Q: What does DFT (LDA) give for Sr4TeSe3 [I4/mmm]?
A: The effective mass of electrons is 0.35 m0.

Task: estimate the v2-sregTM result for NaO₂Br [No. 15] (on the lattice of NaO2Cl).
Answer: effective mass of electrons 0.71 m0

Task: estimate the r2SCAN+D3(BJ) result for Zn₃InAlSe₆ [No. 146] (+1.5% biaxial strain in the (0001) plane).
Answer: effective mass of electrons 0.17 m0

Task: estimate the MGGAC result for ZrMoWO8 [Cm].
Answer: effective mass of electrons 0.93 m0

Task: estimate the r2SCAN+D4 result for CO₂ phase I (at 2 GPa).
Answer: effective mass of electrons 0.73 m0

Task: estimate the GAM result for ordered Mg₀.₁₂₅Cd₀.₅Zn₀.₃₇₅S [No. 156] (+1.6% uniaxial strain along [0001], other dimensions held).
Answer: effective mass of electrons 0.21 m0

Task: estimate the DFT (r2SCAN) result for Rb₂CaMgSb₂ [No. 115] (+0.5% uniaxial strain along [001]).
Answer: effective mass of electrons 0.19 m0

Task: estimate the HSEsol result for Rb₃ReO₄ [No. 44].
Answer: effective mass of electrons 1.89 m0

Q: What does DFT (r2SCAN) give for In2Al3AsP4 [R3m]?
A: The effective mass of electrons is 0.35 m0.

Q: What does DFT-PBEsol give for Cd₅OTe₄ [No. 119] (-3.6% uniaxial strain along [001])?
A: The effective mass of electrons is 0.05 m0.

Task: estimate the DFT-PBEsol result for Ba₄CuAuAs₂ [No. 123] (remark: doubtful: the gap is so narrow that the bands may be inverted).
Answer: effective mass of electrons 0.11 m0

Q: What does rev-vdW-DF2 give for 2H-WSe2 [P63/mmc] (+2.25% shear strain between [11-20] and [1-100]) (remark: doubtful)?
A: The effective mass of electrons is 0.48 m0.